First-principles data

Within PET-OMat-S (machine-learned potential), MgBeC2N4 (space group C222, orthorhombic) is found to have an energy of mixing ΔE_mix (reference states: BeCN2 and MgCN2, both in space group I-4m2) of -7.041 meV/atom.